Simulation summary

α-quartz silica, Fe_{Si}, charge +1, spin 3/2, about C2 symmetry, nucleus: O with 1 Si at 1.66 Å and 1 Fe at 1.69 Å, 1.69 Å from the atom with the most spin, mean of 2 alike by HSE06 -> p-orbital spin population in the atom's PAW sphere 0.100 electrons
parallel bilayer of HfSe2 on GaSe with its upper layer shifted 7/12 of the cell's long diagonal from AbbA AbC stacking, sites lettered from the bottom, anions in capitals, strained to a common lattice, AbbA BcA is at 1/3 by r²SCAN+rVV10 (remark: not checked against measurements) -> E − E(AbbA BcA) 17.50 meV per unit cell, interlayer distance between facing atomic planes 3.324 Å, Δφ (electrostatic potential in vacuum, above minus below) 3.7 mV
TS of the protolysis Al(CH₃)₂Cl(g) + HI(g) → Al(CH₃)₂I(g) + HCl(g), on the S = 0 spin surface by ωB97X-D3(BJ) -> length of the Al-Cl bond being cleaved 2.29 Å, Al-Cl Mayer bond order (breaking bond) 0.70, length of the H-I bond being cleaved 1.83 Å, H-I Mayer bond order (breaking bond) 0.55, forming Al–I bond length 2.72 Å, Mayer bond order of the incipient Al···I bond 0.55
the second transition state in the aqueous cleavage of the Si-N bond of Si(OSiH3)3-NHSiH3 (a cluster model of silicon oxynitride) by HF with H3O⁺, 3 further explicit waters, etchant at 1 mol/L, its parts already together, associative path; at this point: Si-N breaks by B3LYP-D4/C-PCM -> distance between the central Si and the leaving N 2.463 Å, imaginary frequency magnitude 166 1/cm
amorphous oxide with a metal composition of In:Ga:Zn = 3:1:2, In atom (with a share of the trapped electrons; neighbours O at 2.11, 2.22, 2.23 and 2.41 Å; nearest metal In at 2.84 Å; 5.45 Å from the defect) at interstitial H (charge -1; as a hydroxyl; nearest metals Ga at 2.4 Å, In at 2.6 Å, Zn at 2.7 Å, In at 2.7 Å and In at 2.9 Å) by HSE06 on r²SCAN geometries (remark: such values missed their lab check, which had only other elements; a learned potential made the glass; metals trap two of the electrons, and in HSE06 such forms are almost never as stable as charge +1; includes a lasting rearrangement of the glass) -> ¹¹⁵In NMR quadrupolar coupling parameter C_Q -349 MHz, electric-field-gradient (EFG) asymmetry η 0.31
gas-phase dissociation HCOOMe → O2CH + CH3, parent molecule: methyl formate by PBE0-D3(BJ)//ωB97X-D3(BJ) (remark: not checked against measurements) -> 0 K bond dissociation energy 3.67 eV
germanium-alloyed rutile TiO₂ containing 1 Ge in place of Ti per 8 formula units, single-domain (110) film, 0% epitaxial strain, C2/m phase, parent rutile axes a ≤ b, T = 0 K, fixed strain by r²SCAN+rVV10 with PBEsol's Born charges and ε∞ (remark: this method missed its lab check; for one orientation of the dopants; undoped rutile TiO2 comes out much too soft) -> orientationally averaged static dielectric constant 135, static out-of-plane permittivity 116, zero-frequency relative permittivity along a 127, b-axis static k value 127, static k value in the c direction 153
gas-phase dissociation AlMe2(iPr)⁻ → AlMe2 + iPr⁻ by ωB97M-V//ωB97X-D3(BJ) (remark: not checked against measurements; the ion is at best metastable) -> ΔE of dissociation at 0 K 3.36 eV
formation of Al(CH₃CH)(C₂H₅)₂ and H₂O from Al(C₂H₅)₃ and OH via gas-phase abstraction by ωB97X-D3(BJ) -> r(C–H) of the reacting bond in the first reactant 1.11 Å, Mayer bond order of the reacting C-H bond in the first reactant 0.90, q_Hirshfeld(Al) in the first reactant 0.57 e, Hirshfeld charge q(C) at the first reactant's reaction site -0.26 e
low-density amorphous structure of InGaZnO₄ at 5.53 grams per cubic centimetre, H atom (neighbours Ga at 1.64 Å (which has 3 O), In at 2.11 Å (5 O); nearest O at 2.73 and 2.76 Å) at an O vacancy holding two H (charge 0; as two H on metals; the missing O was bonded to 3 In and 1 Ga; nearest metals Ga at 1.9 Å, In at 2.3 Å, In at 2.4 Å, In at 2.8 Å and In at 3.6 Å) by r²SCAN (remark: such values missed their lab check, which had only other elements; a learned potential made the glass; includes a lasting rearrangement of the glass) -> ²H quadrupole coupling C_Q (eQV_zz/h) 0.062 MHz, electric-field-gradient (EFG) asymmetry η 0.31
gaseous Co(OAc)⁻, quartet, rearranged, anion of: (acetato)cobalt by ωB97X-D3(BJ) -> zero-point energy 1.364 eV, smallest harmonic wavenumber 58 1/cm, largest harmonic wavenumber 3156 1/cm
gaseous InF(OH)⁻, singlet, anion of: fluoro(hydroxo)indium by ωB97X-D3(BJ) -> harmonic frequency ω_1 (of 6 modes, lowest first) 150 1/cm, harmonic frequency ω_2 (of 6 modes, lowest first) 394 1/cm, harmonic frequency ω_3 (of 6 modes, lowest first) 419 1/cm, harmonic frequency ω_4 (of 6 modes, lowest first) 460 1/cm, harmonic frequency ω_5 (of 6 modes, lowest first) 703 1/cm, harmonic frequency ω_6 (of 6 modes, lowest first) 3849 1/cm
clean Ru(0001), C atom (bonded to H and 2 C, and to Ru of the surface) of intact adsorbed acetylacetone (enol), 0.99 nm⁻² coverage by RPBE ΔSCF on r²SCAN+rVV10 geometries (remark: not checked against measurements) -> core-level C 1s binding-energy shift (relative to C bonded to H and 2 C in gaseous Hacac, after adding the adsorbate-free surface's work function) -0.77 eV
AlN (aluminum nitride), nearest-neighbor C_{N}–Hᵢ pair, spin-1/2 center with charge +1, near-Cs symmetry by r²SCAN on HSE06 geometries -> total net spin on aluminum atoms 0.07 electrons, total net spin on carbon atoms 0.53 electrons, total net spin on hydrogen atoms 0.05 electrons, total net spin on nitrogen atoms 0.34 electrons
CH₃N(ads) → CH₂N(ads) + H(ads) on Si-terminated C54-phase TiSi₂(111) by r²SCAN+rVV10//rev-vdW-DF2 (remark: not checked against measurements) -> ΔE of reaction with adsorbates at infinite separation 0.68 eV
fluorine-doped R3m InGaZnO₄ with a dopant concentration of 1.4×10²¹ cm⁻³ (2.78% of the oxygen sites), crystal with Ga and Zn in separate layers, periodic array of neutral dopants, site beside 1 Ga and 3 Zn, at the undoped r2SCAN lattice, site symmetry m, no spin-orbit coupling by HSE06 on r²SCAN geometries (remark: not checked against measurements; another form is close in energy, and other methods may prefer it) -> Fermi energy measured from the bottom of the conduction band for rigid filling of the undoped host bands with as many electrons 1.329 eV, rigid-band density of states at the Fermi level of the undoped host at the same electron concentration 2e+21 per eV per cm³
gas-phase dissociation AsH2(NEtMe) → AsH(NEtMe) + H by B2GP-PLYP-D3(BJ)//ωB97X-D3(BJ) (remark: not checked against measurements) -> 0 K bond dissociation energy 2.73 eV
amorphous oxide with a metal composition of In:Ga:Zn = 1:3:2, Ga atom (neighbours O at 1.80, 1.83 and 1.88 Å; H at 1.63 Å; nearest metal Ga at 3.05 Å; 1.63 Å from the defect) at an O vacancy holding two H (charge 0; as two H on metals; the missing O was bonded to 2 Ga and 1 Zn; nearest metals Ga at 1.9 Å, Ga at 2.0 Å, Zn at 2.2 Å, Ga at 3.1 Å and Ga at 3.2 Å) by HSE06 on r²SCAN geometries (remark: such values missed their lab check; a learned potential made the glass) -> ⁷¹Ga quadrupolar coupling constant C_Q 25.2 MHz, electric-field-gradient (EFG) asymmetry η 0.37
a-Si₃N₄ with 4.3 NH₂/nm² and 4.3 NH/nm², surface N atom (bonded to H and Si, and to Ta of the adsorbate; 1.1 Å below the adsorbate-free surface's top heavy atom) beside intact adsorbed TaCl5, 0.86 nm⁻² coverage by PBEsol ΔSCF on r²SCAN+rVV10 geometries (remark: its lab check passed, but had no case like this; one small patch, and a learned potential made the glass; the surface is metastable, as it has a lower form; a bond of the surface opens) -> N 1s XPS peak position on a binding-energy scale zeroed at the adsorbate-free surface's vacuum level and calibrated with one measured line 401.28 eV, ΔBE(N 1s) vs. the substrate peak 0.11 eV
CH₃CHOH adsorbed on the Rh (111) facet by rev-vdW-DF2 (remark: this method missed its lab check) -> E_form (ref. CH₄(g), H₂O(g), H₂(g)) 1.30 eV
amorphous Ta₂O₅ with 4.7 OH/nm², reaction O-H* + Hf(NO3)4 → O-Hf(NO3)3* + HNO3, surface cell area 1.27 nm², p = 10 Pa by transition-state theory on HSE06-D3(BJ)//r²SCAN+rVV10 (remark: r2SCAN+rVV10 missed its lab check on sticking probabilities; one patch of a glass that a learned potential made; the saddle may be that of another motion; the slab has a lower form) -> Arrhenius activation energy of the reaction from the adsorbed state at 250 °C 1.33 eV, log10(k/s⁻¹) from the adsorbed state at 250 °C 1.1, log10 k_r (reverse reaction, k_r in s⁻¹) at 250 °C 11.5, log10 of the reaction probability per surface collision at 250 °C 0.0
polar orthorhombic (Pca21) Hf₀.₅Zr₀.₅O₂ with Gd on 6.25% of the cation sites and compensating vacancies on 1.56% of the O sites, uniform switching through the tetragonal structure, (111) film, ε_biax = +2%, one quasirandom Hf₁₅Zr₁₅Gd₂O₆₃ cell by r²SCAN+rVV10 (remark: the tetragonal structure is distorted; 4f levels left out) -> volume per cation at the transition state 34.48 Å3, calculated band gap (at the transition state) 4.1 eV
Al + Ca system (two neutral atoms in free space), collision: head-on, energy: CM frame, electronic state: lowest found by scalar-relativistic MP2 (remark: not checked against measurements) -> distance of closest approach r_0 at E = 1000 eV 0.4257 Å, distance of closest approach r_0 at E = 3000 eV 0.2641 Å
monoclinic HfO2 (P21/c), Pb on Hf's site, in its lowest form at each charge by HSE06 (remark: not checked against measurements) -> relaxation volume in charge state -2 with the Fermi level at the valence band maximum 16.8 Å3, defect relaxation volume in charge state -2 at E_F = E_CBM 16.7 Å3, linear strain dependence of the formation energy under in-plane biaxial tension on (001), defect charge -2, Fermi level pinned at the valence band edge -350 meV/%, formation energy strain slope, uniaxial tension ∥ [100], q = -2, E_F − E_VBM = 0 -172 meV/%
oxygen vacancy in amorphous indium–zinc oxide (In:Zn atomic ratio 1:1), 162-atom supercell, sample 1 by r²SCAN (remark: a learned potential made the glass; not checked against measurements; the RPA puts such levels lower in energy; corrected for the glass's own relaxation) -> CTL (+2/0) depth from the CBM, most stable site at each charge -0.51 eV
monoclinic (P21/c) HfO2 with Ba on 3.12% of the cation sites and compensating vacancies on 1.56% of the O sites, clamped to the polar phase's (001) plane at +3% biaxial strain, in its own lowest orientation, one quasi-random Hf31BaO63 cell by HSE06 on r²SCAN+rVV10 geometries (remark: not checked against measurements) -> calculated band gap (counting any defect levels) 5.7 eV
gas-phase dissociative ionization e⁻ + CoMe(CO)3 → CoMe(CO)2 + CO⁺ + 2 e⁻ by PBE0-D3(BJ)//ωB97X-D3(BJ) (remark: not checked against measurements; the double hybrid and the other functionals disagree; a ground state's spin is unsure) -> minimum energy thermochemically required for the reaction at 0 K 15.04 eV
capacitor at V = 0 (film: wurtzite Al₀.₆₇Sc₀.₃₃N (0001), both electrodes: TiN (111) with Ti termination), 8 cation planes thick, ordered alloy with zigzag chains of the rarer cation, rock-salt TiN strained to fit the film, single domain, with 1/3 N added for each outermost cation at its top interface, polarized away from the top interface by r²SCAN+rVV10 (remark: not checked against measurements; the electrode is strained by up to 5.6%; an interface reacted; carriers spilled into the film in r2SCAN+rVV10, so barriers and fields reflect a pinned band edge, not the interface) -> zero-field out-of-plane polarisation of the structure at the film centre, referenced to the layered hexagonal structure 116.9 μC cm⁻², electric displacement field at the center of the film 123.2 μC cm⁻²
MoHCp2 adsorbed on Mo(111) by rev-vdW-DF2 (remark: some starts fell apart, so it may be short-lived) -> q_Bader(ads) -1.17 e, adsorption-induced work function shift Δφ for a surface area of 1.55 nm² per adsorbate -0.51 eV, highest adsorbate normal-mode frequency (harmonic approximation) 3178 1/cm
cleavage of the Ga–As bond by aqueous OH⁻ in the Ga(OH)₂(H₂O)-AsH₂ cluster model of GaAs, no further explicit waters, etchant at 1 mol/L, hydrolysis by PBE0-D3(BJ)/SMD//B3LYP-D4 (remark: this method missed its lab check; includes the metal's uptake of water; the metal may hold too few waters; with so few waters the separated reactants lie too high, so the etchant seems too reactive) -> free energy of the pre-reaction complex with respect to the isolated reactants at 25 °C -92.0 kJ/mol, TS1 Gibbs energy minus the sum of the isolated reactant Gibbs energies (Ga-O formation, Ga-As scission, T = 25 °C) -0.8 kJ/mol, Gibbs energy of the intermediate relative to the separated reactants (with the bond broken and no new group other than water on the metal, 25 °C) -21.9 kJ/mol, ΔG(separated reactants → product complex) at 25 °C -83.6 kJ/mol
gas-phase reaction Al(C2H5)Br2 → Al(CH2)Br2 + CH3 by r²SCAN-D4//PBE0-D3(BJ) (remark: not checked against measurements) -> reaction enthalpy at 298 K 316.2 kJ/mol
H-terminated Si(001)-(2×1) with one Ga atom in the nearest equivalent surface site not bonded to the reaction site, reaction H* + H* → H2(g) (recombinative desorption) at neighbouring atoms of two dimers in one row (Si-H and Si-H), no hydrogen adsorbed on gallium, 2.36 nm^2 supercell by r²SCAN+rVV10 -> d(H–H) at the TS (bond formed) 0.80 Å, TS bond length of the shorter of the two Si–H bonds that are cleaved 2.28 Å, TS bond length of the longer of the two Si–H bonds that are cleaved 2.29 Å, lower bound on ν_imag at the transition state 322 1/cm